Simulation summary

RPBE on rescaled PBEsol geometries predicts that the (223) surface of Co (Fm-3m) (unreconstructed, vicinal to (111)) (remark: not checked against measurements) has a WF of 4.52 eV. In the lab, Co (fcc, Fm-3m) shows a work function of 5 eV.